Computed values

| Crystal | Space group | Case | Theory | E_strained − E_unstrained [meV atom⁻¹] | Average in-plane stress (tensile positive) [GPa] |
|---|---|---|---|---|---|
| In2GaP3 | I-4m2 | ε_biax = -3% in the (001) plane | r2SCAN | 15.64 | -3.608 |